1. amorphous HfO2 with 6.7 OH/nm², Hf(NO3)4 adsorbed on a full inhibitor layer of aniline (bound by aniline + OH* → C6H6N* + H2O; 4.2 per nm²), less one molecule per cell,, 1.19 nm² supercell: r²SCAN+rVV10 (remark: not checked against measurements; one patch of a glass that a learned potential made) adsorption energy for molecular (undissociated) adsorption, negative if favorable -0.82 eV
2. bare cubic TaN(100), distorted, reaction EtOH → OEt* + H* (by O-H scission, with the H going to the surface's N; EtOH = ethanol), 1.54 nm² supercell: RPBE//r²SCAN+rVV10 (remark: not checked against measurements; a structure isn't fully relaxed; its electronic state is in doubt; the ideal slab's distortion is peculiar to this cell) adsorbed-product state energy with respect to the isolated reactants -0.86 eV
3. clean tungsten (110) surface, reaction Si(OH)(OtBu)3 → Si(OH)(OtBu)2* + OtBu* (Si(OH)(OtBu)3 = tris(tert-butoxy)(hydroxy)silane) at a full inhibitor layer of (dimethylamino)trimethylsilane (bound by SiMe3(NMe2) → SiC5H14N* + ½ H2; 2.0 per nm²), less one molecule per cell,, 1.48 nm² supercell: rev-vdW-DF2//r²SCAN+rVV10 (remark: not checked against measurements) adsorbed-product state energy with respect to the isolated reactants 0.03 eV
4. disordered RuO2 layer on Ru(0001), with 3.8 OH per nm² (a model of ruthenium's native oxide), tetrakis(dimethylamido)hafnium adsorbed on a full inhibitor layer of bis(dimethylamino)dimethylsilane (bound by SiMe2(NMe2)2 + H* → SiC4H12N* + C2H7N; 1.9 per nm²), less one molecule per cell,, 1.57 nm² supercell: transition-state theory on optB88-vdW//r²SCAN+rVV10 (remark: not checked against measurements; its electronic state is in doubt; one patch of a glass that a learned potential made; with estimated vibrations) molecular desorption activation energy from the local Arrhenius slope at 250 °C 2.01 eV, common logarithm of k_des in s⁻¹ for the molecularly adsorbed species leaving intact at 150 °C -1.8, common logarithm of k_des in s⁻¹ for the molecularly adsorbed species leaving intact at 250 °C 2.8, common logarithm of k_des in s⁻¹ for the molecularly adsorbed species leaving intact at 350 °C 5.9
5. TiN(100) (clean surface), MoO2Cl2 adsorbed on a full inhibitor layer of benzaldehyde (bound by benzaldehyde → benzaldehyde*; 2.2 per nm²), 1.78 nm² supercell: optB88-vdW//r²SCAN+rVV10 (remark: not checked against measurements; its electronic state is in doubt) adsorption energy for molecular (undissociated) adsorption, negative if favorable -1.68 eV
6. bare Cu(111) vs. a-SiO2 (4.1 OH/nm²), initial uptake of triisobutylaluminium with no inhibitor, precursor partial pressure 10 Pa: transition-state theory on rev-vdW-DF2//r²SCAN+rVV10 (no better than guessing on published processes) (remark: this method missed its lab check on sticking probabilities; first steps on ideal surfaces, not a film's selectivity; one patch of a glass that a learned potential made; the slab has a lower form; this approach missed its lab check on selectivity; uptake on Cu(111) may be too high) base-10 logarithm of the uptake rate on Cu(111) relative to SiO2 at 150 °C 0.0, base-10 logarithm of the uptake rate on Cu(111) relative to SiO2 at 250 °C -0.5
7. methylated amorphous SiO2 (a model of SiOCH), with 2.8 Si-CH3 and 1.4 OH per nm², carrying the product of O-H* + Mo(C6H6)2 → O-Mo(C6H6)(C6H6·H)*, reaction Mo(C6H6)(C6H6·H)* + H2 → MoH(C6H6)* + C6H6·H2, 1.45 nm² supercell: r²SCAN+rVV10 (remark: not checked against measurements; one patch of a glass that a learned potential made; the slab may have a lower form) adsorbed-product state energy with respect to the isolated reactants 0.03 eV, reaction energy to the fully separated products, referenced to the separated reactants 1.12 eV, ΔE_rxn (separated reactants → separated products, surface annealed) 0.99 eV, gaseous product desorption energy 1.09 eV
8. bare Mo(110), MoO2Cl2 adsorbed on a full inhibitor layer of 1-octanethiol (bound by OctSH → C8H17S* + ½ H2; 5.9 per nm²), 1.54 nm² cell: transition-state theory on r²SCAN+rVV10 (remark: not checked against measurements; it binds more strongly between the inhibitors; the adsorbed precursor has a lower state, perhaps behind a barrier; with estimated vibrations) log10(ν_des / s⁻¹) for desorption of the intact molecule at 400 °C 16.4
9. clean copper (111) surface, reaction [C4H7O2]* + Ru(tmm)(CO)3 → [C4H7O2]Ru(tmm)(CO)2* + CO (Ru(tmm)(CO)3 = tricarbonyl(trimethylenemethane)ruthenium) at a full inhibitor layer of butanoic acid (bound by nPrCOOH → C4H7O2* + ½ H2; 6.1 per nm²), supercell area 1.48 nm², p_gas = 10 Pa: transition-state theory on optB88-vdW//r²SCAN+rVV10 (remark: not checked against measurements; from a constrained structure, not a true saddle; the final products' energy is unknown; with estimated vibrations) common logarithm of the net per-site reaction rate in s⁻¹ at 150 °C, competition from other reactions ignored -45.6, common logarithm of the net per-site reaction rate in s⁻¹ at 250 °C, competition from other reactions ignored -37.1, common logarithm of the net per-site reaction rate in s⁻¹ at 350 °C, competition from other reactions ignored -31.3
10. clean ruthenium (10-10) surface, reaction MoCl5 → MoCl4* + Cl* at a full inhibitor layer of aniline (bound by aniline → C6H6N* + ½ H2; 3.3 per nm²), 0.92 nm² supercell: rev-vdW-DF2//r²SCAN+rVV10 (remark: not checked against measurements; its electronic state is in doubt; r2SCAN+rVV10's magnetism here may be an artefact; the inhibitors move aside, over an unknown barrier) transition-state energy relative to the separated reactants -0.63 eV, change in transition-state energy on inhibition, inhibited minus uninhibited, most favourable site on each surface 6.11 eV, adsorbed-product state energy with respect to the isolated reactants -0.69 eV
11. clean platinum (111) surface, reaction Hf(NMe2)4 → Hf(NMe2)3* + NMe2* (Hf(NMe2)4 = tetrakis(dimethylamido)hafnium) at a full inhibitor layer of butylphosphonic acid (bound by BuPO3H2 → PC4H10O3* + ½ H2; 4.8 per nm²), supercell area 1.67 nm², p_gas = 10 Pa: transition-state theory on optB88-vdW//r²SCAN+rVV10 (remark: not checked against measurements; a surface atom is drawn up, over an unknown barrier; from a constrained structure, not a true saddle; the final products' energy is unknown; the inhibitors move aside, over an unknown barrier; with estimated vibrations) common logarithm of the net per-site reaction rate in s⁻¹ at 150 °C, competition from other reactions ignored -33.7, common logarithm of the net per-site reaction rate in s⁻¹ at 250 °C, competition from other reactions ignored -28.7, common logarithm of the net per-site reaction rate in s⁻¹ at 350 °C, competition from other reactions ignored -25.3
12. hydroxylated (0001) face of hexagonal La2O3 at an areal OH density of 10.0 nm⁻², reaction O-H* + Ru(tmm)(CO)3 → O-Ru(CO)3(tmm·H)* (Ru(tmm)(CO)3 = tricarbonyl(trimethylenemethane)ruthenium), 1.20 nm² supercell: r²SCAN+rVV10 (remark: this method missed its lab check on barriers; includes a rearrangement of the surface; the saddle may be that of another motion; the slab has a lower form; the surface has many forms, and lower ones may exist) E_TS − E_IS, with the adsorbed state as initial state (IS) 0.97 eV